Computed values

Compound & Space group & Case & Theory & Remark & Result \\
\hline
dangling bond on an As atom back-bonded to one As, one Ga and one In, near the interface between Al2O3 and In0.5Ga0.5As(001) terminated by As & - & 1.4 Å into the In0.5Ga0.5As from interface 2, the lower As-terminated (001) face of In0.5Ga0.5As against Al2O3, total charge 0, reaction: As-H + H2O → As-OH + H2 & DFT-r2SCAN & one path at one site in one model; an end point may not be fully relaxed; may include a change elsewhere in the stack; more than one step, with one saddle converged; not checked against measurements & saddle-point energy measured from the neutral passivated site and a gas-phase H2O molecule at infinite separation 0.89 eV \\
SiH2I2(ads) → SiH2I(ads) + I(ads) on Si-terminated Mo3Si(110) at an I precoverage of 5.9 nm⁻² & - & slab area 1.35 × 10⁻¹⁴ cm² per cell & rev-vdW-DF2 & this method missed its lab check on clean surfaces' barriers; only an estimate, as no saddle converged; it binds differently on the clean surface & coverage-induced shift of the transition-state energy from its clean-surface value, both relative to the gas phase 3.00 eV \\
monoclinic ZrO2(-111) hydroxylated to 4.5 bridged OH groups/nm² & - & Al atom (bonded to 3 Cl, and to 2 O of the surface) of intact adsorbed AlCl3, areal coverage of 0.75 per square nanometer & r2SCAN+rVV10 & a bond of the surface opens & min. Al-Cl bond distance 2.19 Å; maximum bond distance r_max(Al–Cl) 2.28 Å; shortest Al–O bond length to the surface 1.80 Å; maximum bond length r_max(Al–O_surf) 1.91 Å; z coordinate relative to the highest non-hydrogen atom of the slab without adsorbate 1.1 Å \\
wurtzite AlN & P63mc & Re on Al's site, net spin 1 μB at charge -1 and 0 μB at charge -2, in a metastable form at charge -1 & DFT-HSE06 & - & (-/2-) double acceptor level above the valence band 4.54 eV; (-/2-) double acceptor level below the conduction band 1.05 eV \\
H3PO4-induced splitting of Ge(OH)3-OGe(OH)3 (GeO2 model cluster) at its Ge–O bond under aqueous conditions & - & microsolvated by 3 extra waters, 1 mol/L etchant, associative route & PBE0-D3(BJ)/SMD//B3LYP-D4 & this method missed its lab check & Gibbs energy ΔG of the post-reactive complex relative to the reactants at infinite separation (25 °C) 2.1 kJ mol⁻¹ \\
amorphous In-Ga-Zn oxide (In:Ga:Zn = 3:2:1) & - & O atom (bonded to 1 In and 2 Ga; 3.25 Å from the defect) at an O vacancy (charge 0; the missing O was bonded to 3 In; nearest metals In at 1.7 Å, In at 2.0 Å, In at 2.3 Å, Ga at 3.0 Å and Ga at 3.5 Å) & DFT-r2SCAN & such values missed their lab check; a learned potential made the glass & ¹⁷O quadrupolar coupling constant C_Q 4.60 MHz; quadrupolar asymmetry 0.52 \\
the reaction N2O* → N2* + O* on Ru(0001) precovered with 2.5 acac per nm² & - & 1.59 nm² cell, acac: acetylacetonate & r2SCAN+rVV10//rev-vdW-DF2 & the same calculation in rev-vdW-DF2 missed its lab check on clean surfaces' barriers; the clean surface's value is doubtful; the clean surface's cell may differ in width & coverage-induced shift of the transition-state energy from its clean-surface value, both relative to the gas phase -0.05 eV \\
bare zinc-blende ZnS(110) & - & surface Zn atom (bonded to 2 S, and to 2 Cl of the adsorbate; 0.3 Å below the adsorbate-free surface's top heavy atom) beside reacted SiCl4 (split into Cl3Si (on S and Zn) and Cl (on Zn)), areal coverage of 0.82 per square nanometer & PBEsol ΔSCF on r2SCAN+rVV10 geometries & its lab check passed, but had no case like this; other products may be lower & XPS chemical shift of Zn 2p3/2 from the substrate component 0.44 eV \\
CH3 adsorbate on the NiAl(110) slab with mixed Al–Ni termination and a pre-existing adlayer of 3.2 Al(CH3) units per nm² & - & slab area 0.94 × 10⁻¹⁴ cm² per cell & rev-vdW-DF2 & this method missed its lab check on clean surfaces & adsorbate binding energy (negative = attractive) -1.69 eV; coverage-induced change in adsorption energy from the clean surface (positive if weaker) -0.01 eV \\
amorphous In-Ga-O with In:Ga = 1:2 & - & Ga atom (with a share of the trapped electrons; neighbours O at 1.84, 1.92 and 1.99 Å; nearest metal In at 2.58 Å; 4.33 Å from the defect) at interstitial H (charge -1; as a hydroxyl; nearest metals Ga at 2.4 Å, In at 2.7 Å, Ga at 2.8 Å, Ga at 3.1 Å and Ga at 3.2 Å) & HSE06 ΔSCF on r2SCAN geometries & not checked against measurements; a learned potential made the glass; metals trap two of the electrons, and in HSE06 such forms are almost never as stable as charge +1; includes a lasting rearrangement of the glass; without the cell's charged background, about 0.2 eV higher per unit of positive charge & Ga 2p core-level shift (CLS) from the mean Ga binding energy in the pristine film -0.88 eV \\
amorphous Ga-Zn oxide (Ga:Zn = 5:1) & - & mean spectrum of 8 random O atoms, defect-free, quenched sample 1, 1 eV broadening, energy scale calibrated to ZnO's measured peak & r2SCAN with a full core hole & such values missed their lab check; a learned potential made the glass & E_onset (O K-edge, σ = 0.25 Mb) 532.74 eV; absorption-weighted mean photon energy ⟨E⟩ at the O K edge from 528 to 548 eV 538.81 eV; E_peak of the O K-edge absorption (single peak) 534.8 eV \\
the aqueous cleavage of the Al-P bond of Al(OH)2(H2O)-PH2 (a cluster model of AlP) by HCl & - & 3 further explicit waters, etchant at 1 mol/L, its parts already together, an alternative to the lowest path found, a path on which the metal first binds the new group & r2SCAN-D4/SMD//B3LYP-D4 & this method missed its lab check; the metal has fewer neighbors than in many solids, so may react far more easily than its film; the metal may hold too few waters; ωB97M-V's barriers on metals are below measured ones & Gibbs free energy barrier at 25 °C (largest rise from the reactants or any preceding minimum) 40.5 kJ mol⁻¹ \\
the aqueous cleavage of the Si-N bond of Si(NH2)3-NH2 (a cluster model of silicon nitride) by HF2⁻ & - & 2 further explicit waters, etchant at 1 mol/L, an alternative to the lowest path found, associative path & ωB97M-V/SMD//B3LYP-D4 & this method missed its lab check; ωB97M-V's Si-N barriers are far below those from measured etch rates & Gibbs free energy barrier at 25 °C (largest rise from the reactants or any preceding minimum) 46.2 kJ mol⁻¹ \\
CH3C(O)2CHC(CH)O/Ir(100) & - & - & rev-vdW-DF2 & this method missed its lab check & formation energy w.r.t. CH4(g) + H2O(g) + H2(g) 4.80 eV \\
OH-terminated m-HfO2(-111) (terminal OH: 2.3 nm⁻², bridging OH: 2.3 nm⁻²) & - & surface Hf atom (bonded to 6 O, and to Cl of the adsorbate; 1.9 Å below the adsorbate-free surface's top heavy atom; one of 3 alike) beside reacted GeCl4 (split into Cl3Ge (on Hf and O) and Cl (on Hf)), areal coverage of 0.76 per square nanometer & HSE06 ΔSCF on r2SCAN+rVV10 geometries & its lab check passed, but had no case like this; its calibration, in a metal, may not carry over; other products may be lower; less sure for a transition metal in a compound & Hf 4f7/2 core ionization energy (relative to the vacuum level of the surface with no adsorbate, calibrated using one experimental peak) 21.40 eV \\
clean Au(111) & - & band of the rock of CH3 bonded to Si (mixed with the antisymmetric Si-C stretch of CH3 bonded to Si; the 2nd highest in wavenumber of 3 such; 2 modes per cell) at the reacting site after the step SiMe3(NMe2) → SiMe3* + NMe2*, computational cell 1.2 nm² in area & DFT-PBEsol & not checked against measurements; the real surface's full reconstruction is left out; the product may have lower forms & per-cell infrared absorption intensity for light polarized normal to the surface 0.2 km/mol \\